- InGaZnO4 (amorphous), O atom (bonded to 1 In, 1 Ga and 2 Zn at 1.86 to 2.23 Å), defect-free quenched configuration #5: r2SCAN with semicore states (remark: such values missed their lab check; a learned potential made the glass) quadrupole coupling C_Q of ¹⁷O -1.91 MHz